Simulation summary

Crystal	Symmetry	Theory	Remark	Formation energy [eV per atom]
CaSrSeTe	R3m	RPA@r²SCAN	-	-2.12
Au₂In₃Sb	R3m	rev-vdW-DF2	doubtful: it includes the strain energy of another functional's geometry	-0.13
CuAl₃As₂Se₂	P4̄m2	DFT-r2SCAN	-	-0.69
Ni5Ge	C2/m	DFT-HSE06	doubtful	-0.20
FeMn₂CoAl₂	I4/mmm	DFT-r2SCAN	-	-0.21
CdHgZn₂Te₃Se	Cm	DFT-r2SCAN	-	-0.50
La₂Ag₂Al	Immm	DFT-PBEsol	-	-0.31
LaInOSe₂	Aem2	DFT-PBEsol	-	-1.83
Rb₂SnCd₂Te₄	C2/m	r²SCAN+SOC	-	-0.76
ordered Ga₀.₅Al₀.₅As	Pmm2	PET-MAD-S 1.6 (machine-learned potential)	-	-0.53
MgCdSeTe	R3m	BEEF-vdW	-	-0.80
Lu₃As₂S	P3̄m1	MACE-MPA-0 (machine-learned potential)	-	-1.64
In₇P₃AsSb₃	R3m	DFT-r2SCAN	-	-0.27
Zr₃S₄Te₂	P3m1	r²SCAN+D3(BJ)	-	-1.60
Se₂Te	C2	r²SCAN+D3(BJ)	doubtful: it relaxed to a cell whose proportions differ from the given one's by over 8%	-0.01
CoNiAl2	P4/mmm	DFT (LDA)	doubtful: it includes the strain energy of another functional's geometry	-0.70
In₃GaN₂As₂	Cm	GAM	-	0.18
Hf₂CdN	Cmcm	r²SCAN+rVV10	-	-1.06
Pb₂CuZnO₄	P4/mmm	SevenNet-l3i5 (machine-learned potential)	-	-0.84
Pd₂NiSn	Fm3̄m	DFT (LDA)	-	-0.30
ordered Ga₀.₇₅Al₀.₂₅Sb	P3m1	DFT-r2SCAN	-	-0.23
ordered Hf₀.₅Zr₀.₅B₂	P6/mmm	DFT-PBEsol	-	-1.08
Ca₂La₄Pd₃Pt₃	I4/mmm	TM	doubtful: it includes the strain energy of another functional's geometry	-0.73
Ca₂N₂H	C2/c	r²SCAN+D4	doubtful: it includes the strain energy of another functional's geometry	-0.76